DFT results

| compound | symmetry | case | functional | remark | surface energy γ [J/m2] |
|---|---|---|---|---|---|
| Sr$_2$Ag(100) surface | No. 62 | 8.8 Å film | HSE06 hybrid DFT | doubtful: it includes the strain energy of another functional's geometry | 0.41 |